formula, space group, case, theory, remark, result
CdCa3O4, "Pmmm, orthorhombic", -, EV93, -, median energy of the optical transitions 8.414 eV
tungsten thiotetrabromide, "P-1, triclinic", -, DD-r2SCANH, -, theoretical band gap 2.94 eV
Ag2Hg5V, "I4/mmm, tetragonal", -, DFT-PBEsol, -, volume 19.1 Å³/atom
Si4AsN3O2, P1, P1 order with 42% unlike pairs, DFT-PBEsol, -, theoretical band gap 3.22 eV
ordered Hf0.25Ti0.75O2, "Cm, monoclinic", -1% equibiaxial strain in (100), DFT-r2SCAN, -, "energy relative to the unstrained cell 2.335 meV/atom; mean in-plane stress, positive in tension -2.950 GPa"
InSbSSe2, "P3m1, trigonal", -, r2SCAN+rVV10, -, onset of strong absorption (10 per μm) 1.753 eV; reflectance at 589 nm 48.15 %; refractive index at 589 nm 4.596; extinction coefficient at 589 nm 2.035; refractive index at 193 nm 1.086; extinction coefficient at 193 nm 1.620
CH3Cl, "Cmc2_1, orthorhombic", at 4.5 gigapascals, r2SCAN+D3(BJ), -, volume 9.1 Å³/atom
Ca2CuGa3Al4, P-4m2, -, WC, -, volume 19.2 Å³/atom
NbZr4CN4, "R3m, rhombohedral", +1.2% equibiaxial strain in (0001), DFT-PBEsol, -, "energy relative to the unstrained cell 5.139 meV/atom; mean in-plane stress, positive in tension 5.898 GPa"
VMo2S6, "C2/m, monoclinic", -, MGGAC, -, density of states within about 0.2 eV of the Fermi level 0.315 states/eV per atom; spin polarisation near the Fermi level 29.02 %; largest spin moment on one atom 0.837 μB
ScAlN2, Pca21, -, DFT-r2SCAN, -, volume 11.9 Å³/atom
ordered NaSe0.5S0.5, "P6_3mc, hexagonal", -0.8% equibiaxial strain in (10-10), DFT-PBEsol, -, "energy relative to the unstrained cell 0.588 meV/atom; mean in-plane stress, positive in tension -0.374 GPa"
Ga4CoSc5, "P4/mmm, tetragonal", -1% equibiaxial strain in (001), DFT-PBEsol, -, net magnetic moment 0.06 μB/atom
Au2NpGe2, "I4/mmm, tetragonal", -, DFT-PBEsol, not the ground state; doubtful, density of states within about 0.2 eV of the Fermi level 1.794 states/eV per atom
W6Si3C2N, "P2, monoclinic", +0.5% equibiaxial strain in (001), PET-OMAD-S (machine-learned potential), -, volume 12.9 Å³/atom
PdHfSi, "Pnma, orthorhombic", +3% equibiaxial strain in (001), DFT-r2SCAN, -, longest distance from Pd to its first shell of neighbours 3.148 Å; strain normal to the (001) plane -2.003 %